Simulation summary

Compound & System & Theory & Remark & Activation energy E_a (reference: reactants adsorbed separately) [eV] \\
\hline
the reaction Ru(PhEt)(chd)* + O* → Ru(cyclo[CH2CHCHCHCHCH])(PhEt)* + OH* on Ru(10-15) & PhEt: ethylbenzene, chd: 1,3-cyclohexadiene & RPBE//rev-vdW-DF2 & a bond is so stretched that an adsorbate may be little more than its pieces; the barrier may be far too high, as the path may not begin at the reactant's lowest pose & 1.84 \\